1. the product complex of the gas-phase abstraction TaI5 + H → TaI4 + HI, doublet: PBE0-D3(BJ)//ωB97X-D3(BJ) (remark: not checked against measurements; strong spin-orbit coupling is left out) H_rel (298 K, separated reactants as zero) -117.6 kJ mol⁻¹
2. strontium-doped HfO2 in the polar Pca2_1 phase, Sr on 3.12% of cation sites with compensating V_O on 1.56% of O sites, (111) film at +3% biaxial strain, one quasi-random Hf31SrO63 cell, uniform polarization reversal with oxygen crossing the cation planes, through Pbcm: r²SCAN+rVV10 volume per cation site (TS) 33.99 Å³, calculated electronic band gap (at the transition state) 3.98 eV
3. Cu2O(100) with 5.6 bridging OH per nm² (a model of copper's native oxide), reaction Ru(EtCp)2 → C14H17Ru* + H* (by C-H scission, and then H2O leaves to the gas; Ru(EtCp)2 = bis(ethylcyclopentadienyl)ruthenium) at a full inhibitor layer of ethanol (bound by EtOH + OH* → C2H5O* + H2O; 5.6 per nm²), less one molecule per cell,, 1.43 nm² cell, gas at 10 Pa: transition-state theory on optB88-vdW//r²SCAN+rVV10 (remark: not checked against measurements; from a constrained structure, not a true saddle; the highest top is that of the by-product's leaving; with estimated vibrations) Arrhenius activation energy for reaction from the adsorbed state (250 °C) 1.80 eV, log10 of the surface reaction rate constant relative to the adsorbed state, k in s⁻¹, T = 250 °C -3.3, base-10 logarithm of the reactive sticking coefficient, 250 °C -14.0
4. anatase TiO2 (I41/amd), interstitial Ag: r²SCAN with HSE06 band edges (remark: a further charge may be stable; a lower state may be missing) highest thermodynamically stable charge state 3 e, minimum stable charge state 0.00 e
5. Si (Fd-3m), under a constant hydrostatic pressure of 8 GPa, in tension along [100], other stresses relaxed, stress and strain counted from the hydrostatic state: DFT (r2SCAN) Cauchy stress at 15% tensile strain 24.1 GPa, Cauchy stress at 17.5% tensile strain 28.0 GPa, Cauchy stress at 20% tensile strain 31.4 GPa
6. wurtzite zinc(II) oxide (No. 186), cadmium at the zinc position, neutral, 1e20 defects/cm³, averaged over directions: PBEsol (partly with r²SCAN force constants) + T-matrix and Boltzmann transport (remark: the same calculation in r2SCAN missed its lab check) κph at T = 200 K 49.9 W m⁻¹ K⁻¹, κph at T = 400 K 24.4 W m⁻¹ K⁻¹, κph at T = 600 K 15.6 W m⁻¹ K⁻¹
7. amorphous oxide with a metal composition of In:Ga:Zn = 1:4:1, Zn atom (bonded to 4 O; 3.35 Å from the defect) at interstitial H (charge -1; as a hydroxyl; nearest metals Ga at 2.4 Å, In at 2.4 Å, Ga at 2.6 Å, Ga at 2.7 Å and Ga at 3.3 Å): DFT (r2SCAN) (remark: not checked against measurements; a learned potential made the glass; metals trap two of the electrons, and in HSE06 such forms are almost never as stable as charge +1; includes a lasting rearrangement of the glass; without the cell's charged background, about 0.2 eV higher per unit of positive charge; with the core hole its sign may differ) initial-state contribution to the Zn 1s binding energy shift from the average over Zn atoms in the defect-free film -0.23 eV, ΔEB(Zn 1s, initial state) with respect to the same site in the defect-free cell 0.09 eV
8. gas-phase dissociative electron attachment e⁻ + AlH2Me → AlH2⁻ + CH3: B2GP-PLYP-D3(BJ)//ωB97X-D3(BJ) (remark: not checked against measurements) thermochemical reaction threshold ΔE(0 K) 2.50 eV
9. amorphous SiO2 on amorphous InGaZnO4, added Cl atom (bonded to 1 Si at 2.14 Å and 1 Ga at 2.57 Å with an angle of 112°; 0.6 Å into the amorphous InGaZnO4 from the interface) at an O vacancy with added Cl (charge +1; 0.6 Å into the amorphous InGaZnO4 from the interface) in a stack: HSE06 ΔSCF (remark: atoms' shifts narrowly missed their lab check; one small model of the interface; includes a wider rearrangement of the stack) EB(Cl 2p3/2) with respect to the VBM of a-InGaZnO4, calibrated with a single experimental peak 197.22 eV
10. AlRe2 (No. 139), Re on Al's site paired with one Al vacancy: DFT (r2SCAN) (remark: not checked against measurements; uses lower magnetic states in which it wasn't relaxed; an unusually large prefactor, for which the harmonic approximation is untested) attempt frequency ν* along the c axis (Vineyard) 4300 THz
11. hydrogenated amorphous silicon carbonitride (SiCN:H) with 39% H (modelled as Si36N22C28H54), one N2 molecule, at one cell's bottleneck, centred 2.04 Å from the nearest atom of the undisturbed glass, closest contact N to H 2.09 Å, at the transition state: r²SCAN+rVV10 (remark: the glass is a bond-switching model; the top is approximate, as no saddle converged) maximum guest harmonic frequency in the frozen-host approximation 2470 cm-1, 2nd highest harmonic normal-mode frequency of the gas species with the glass network fixed 220 cm-1, 3rd highest harmonic normal-mode frequency of the gas species with the glass network fixed 220 cm-1, 4th highest harmonic frequency from the guest-only partial Hessian 180 cm-1, 5th highest harmonic frequency from the guest-only partial Hessian 140 cm-1
12. bare Mo(110) surface, reaction SiPh(OMe)3 → C9H13O3Si* + H* (by C-H scission; SiPh(OMe)3 = trimethoxy(phenyl)silane), 1.12 nm² cell: rev-vdW-DF2//r²SCAN+rVV10 (remark: r2SCAN+rVV10 missed its lab check on barriers; crowded by its periodic images) activation barrier from the adsorbed state 0.81 eV, ΔETS (vs. separated reactants) -3.17 eV
13. Pca2_1 Hf0.5Zr0.5O2 (001) slab in vacuum (6 cation layers), polar axis c, Hf and Zr in alternate planes, with 1 × (O replaced by 2 F) on each face per 26 Å² cell, faces named by its polarization as cut: one-shot HSE06 on r²SCAN+rVV10 orbitals and geometries (remark: not checked against measurements; the film left that phase as it relaxed, and what it became depends on the search; rough, as the bare film leaves this phase) energy of the exchange reaction between the bare film and HF, evolving H2O, per O replaced by 2 F (negative if exothermic) -2.484 eV
14. a-SiO2 with an OH site density of 4.1 sites/nm², reaction O-[C3H9Si]* + MoO2Br2 → O-MoOBr2(O[C3H9Si])* at a full inhibitor layer of (dimethylamino)trimethylsilane (bound by SiMe3(NMe2) + H* → SiC3H9* + C2H7N; 2.8 per nm²), 1.45 nm² cell, gas at 10 Pa: transition-state theory on optB88-vdW//r²SCAN+rVV10 (remark: not checked against measurements; one patch of a glass that a learned potential made; the slab has a lower form; with estimated vibrations) log10 of the surface reaction rate constant relative to the adsorbed state, k in s⁻¹, T = 400 °C 0.0
15. gas-phase reaction Co(Me-amd)2 → Co(Me-amd)(CH3) + CH3NCNCH3, Me-amd: N,N'-dimethylacetamidinate: rev-vdW-DF2//PBE0-D3(BJ) (remark: not checked against measurements; a ground state's spin is unsure) ΔH_rxn at 298 K 212.1 kJ mol⁻¹
16. hydroxylated monoclinic HfO2(-111), with 2.3 terminal OH and 2.3 bridging OH per nm², C atom (bonded to 2 H, C and Ru, and to Hf of the surface) of intact adsorbed (2,4-dimethylpentadienyl)(ethylcyclopentadienyl)ruthenium, coverage 0.76 per nm²: HSE06 ΔSCF on r²SCAN+rVV10 geometries (remark: not checked against measurements) core-level C 1s binding-energy shift (relative to C bonded to 2 H, C and Ru in gaseous Ru(EtCp)(dmpd)) -0.13 eV
17. amorphous oxide with a metal composition of In:Ga:Zn = 5:1:3, Zn atom (bonded to 4 O at 1.97 to 2.01 Å), defect-free, quenched sample 2: LAK on r²SCAN geometries (remark: such values missed their lab check; a learned potential made the glass) ⁶⁷Zn C_Q 20.4 MHz
18. (Al, Ta):HfO2, antipolar orthorhombic Pbca, Al/(all cations) = 3.12%, Ta/(all cations) = 3.12%, stress-free, one quasi-random Hf30AlTaO64 cell: DFT (LDA) (remark: not checked against measurements) shortest lattice parameter of the pseudocubic cell 4.937 Å, bpc (apc ≤ bpc ≤ cpc) 4.989 Å, long-axis lattice parameter of the pseudocubic cell 5.159 Å
19. InGaZnO4 (amorphous), O atom (bonded to 1 In, 1 Ga and 1 Zn; 2.86 Å from the defect) at interstitial H (charge -1; as H on metal; nearest metals Zn at 1.7 Å, Ga at 1.7 Å, Zn at 2.7 Å, Ga at 3.2 Å and Ga at 3.2 Å): DFT (r2SCAN) (remark: not checked against measurements; a learned potential made the glass; usually not the lowest form at this charge; without the cell's charged background, about 0.2 eV higher per unit of positive charge; with the core hole its sign may differ) initial-state contribution to the O 1s binding energy shift from the average over O atoms in the defect-free film -0.16 eV, ΔEB(O 1s, initial state) with respect to the same site in the defect-free cell -0.15 eV
20. bare (100) face of TiN, C atom (in C3H9Si; bonded to 3 H and Si, and to Ti of the surface) of reacted SiMe3Cl (split into C3H9Si (on N and Ti) and Cl (on Ti)), coverage 0.86 per nm²: r²SCAN+rVV10 (remark: other products may be lower) shortest C–H bond 1.09 Å, longest C-H bond distance 1.10 Å, C-Si bond distance 1.89 Å, bond length between adsorbate C and surface Ti 2.75 Å, vertical offset Δz from the highest non-H atom of the pre-adsorption surface 2.6 Å
21. baddeleyite (zirconium dioxide), hydrogen-oxygen pair (H_i–O_i), charge 0, spin 1/2, about C1 symmetry, nucleus: H with 1 O at 0.97 Å and 1 Zr at 2.54 Å, part of the defect, 2.31 Å from the atom with the most spin: r²SCAN on HSE06 geometries (remark: this charge is never the stable one) isotropic ¹H HFCC a_iso -18.9 MHz, T(¹H) (A∥ = A_iso + 2T) 13.7 MHz, local spin population from Voronoi analysis 0.003 electrons
22. gaseous AlF3, name: aluminium trifluoride: ωB97M-V//ωB97X-D3(BJ) (remark: unsure, as CCSD(T) disagrees; may be wrong, to judge by measurements) vertical IP 14.85 eV
23. single Zn atom on freestanding graphene with a H-terminated four-atom hole (one C and its three neighbours), one H on each of 6 rim atoms, where it lands: r²SCAN+rVV10 electrons lost by Zn according to Bader charge analysis 0.03 e, Hirshfeld spin population of Zn, N↑ − N↓ 0.00 Bohr magnetons, net spin magnetization 2 Bohr magnetons, d_min(Zn–H) 3.20 Å, d_min(Zn–C) 3.43 Å
24. AlCu3 (No. 59), copper on the aluminum site, with the a axis shorter than b: RPBE + dilute-defect thermodynamics (remark: not checked against measurements) low-T effective defect formation energy, E_f^eff, for the on-stoichiometry crystal 0.33 eV